First-principles data

According to r²SCAN, Ca2 Ge2 Ir1 (space group C2/m, No. 12) has an elastic modulus c11 of 102 GPa, an elastic modulus c12 of 48.1 GPa, an elastic modulus c13 of 35.6 GPa, an elastic modulus c22 of 152 GPa, an elastic modulus c23 of 38.7 GPa and an elastic modulus c33 of 155 GPa.
At the r²SCAN+U level, NiTeO2 (space group P1) shows a crystallographic density D_x of 5.45 g/cm³ and a formation energy with SOC of -0.852 eV atom⁻¹.
According to r²SCAN, Sc2Pd2Bi (space group P4/mbm) has a formation energy per atom of -0.82 eV atom⁻¹.
According to r²SCAN+rVV10, C9H13ClCuN2O3 (space group P21, No. 4) has a local magnetic moment on Cu of 0.64 μ_B and a local magnetic moment on Cl of 0.05 μ_B.